Calculated properties

PBEsol gives a Sb-for-vanadium substitution (Sb_V) in shcherbinaite (V₂O₅) (sublattice concentration 1/8) a computed widest gap near the Fermi level of 1.245 eV and a computed gap between filled and empty levels of 1.245 eV. When undoped V2O5 (Pmmn) is measured, the band gap is 2.17 eV.
PET-OMAD-S (machine-learned potential) gives the (10-10) surface of MgRh2 (P63/mmc) (13.2 Å film) a surface energy of 1.62 J/m².
r2SCAN predicts that Sc₃Sb₂Te (C2/m) has a density of states within about 0.2 eV of the Fermi level of 0.382 states/eV per atom.
r2SCAN gives the (10-10) surface plane of PbCdCa (P-62m) (d_slab = 13.3 Å) a surface energy of 0.80 J/m².
r2SCAN+SOC predicts that a neutral Y vacancy (V_Y) (13-fold site) in Y₈CTe₄Se₃ (R-3m) (periodic cell with 32 atoms) has a density of states within about 0.4 eV of the Fermi level of 0.318 states/eV per atom.
SCAN+rVV10 predicts that the (001) surface of SrGeN2 (P21/c) (7.9 Å film) (remark: doubtful: it includes the strain energy of another functional's geometry) has a surface energy of 1.41 J/m².
r2SCAN gives the (110) surface plane of Tl₂MgCl₄ (C2/m) (d_slab = 10.8 Å) a surface energy of 0.19 J/m².
PBEsol gives Au substituting for Cd (site 2 of 3) in MgCd7O8 (P3m1) (1 in 21) (remark: doubtful: the moment doesn't fit the electron count, so bands are partly filled on this k-mesh) a computed gap between filled and empty levels of 0.000 eV.
PBEsol gives Al₅In₂As₆Sb (R3m) a formation energy of -0.29 eV per atom.
PBEsol gives the (11-20) surface of SrPtAs (P-6m2) (10.6 Å film) a surface energy of 1.02 J/m².
rVV10 predicts that a freestanding sheet of BiScSb₂Se₆ (Cm) (1-layer slab) has an electron effective mass of 0.21 electron masses.
PBEsol predicts that Bi substituting for Ge in Mo3Ge2Si4 (I4/mmm) (25% Bi) has a density of states within about 0.4 eV of the Fermi level of 0.225 states/eV per atom.
r2SCAN+rVV10 predicts that a freestanding sheet of ZrIn₂I₆ (R-3) (thickness of 2 layers) has an electron affinity of 4.18 eV.
OFR2 gives Ni₄Pd₄Pt (I4/mmm) a magnetic moment of 0.53 μB per atom.
optB86b-vdW gives a neutral Se-on-Te antisite (site 1 of 2) in La8Bi3Te4Se (R-3m) (32-atom cell) a density of states within about 0.4 eV of the Fermi level of 0.628 states/eV per atom.
r2SCAN predicts that Al₄Ir₂Cu (P4/mmm) has a volume of 14.8 Å³ per atom.